Simulation summary

At the r2SCAN+rVV10 level, ordered BaTe0.2Se0.8 [No. 71] (absolute temperature 600 K) shows a cubic force at classical thermal amplitudes (% of harmonic) of 27, a four-phonon share of heat-carrying phonon scattering in per cent of 21 and an off-diagonal contribution to lattice thermal conductivity in percent of 11. At the r2SCAN meta-GGA level, CaAg2P4O12 [No. 125] (absolute temperature 600 K) shows a cubic force at classical thermal amplitudes (% of harmonic) of 19, a four-phonon share of heat-carrying phonon scattering in per cent of 22 and an off-diagonal contribution to lattice thermal conductivity in percent of 45.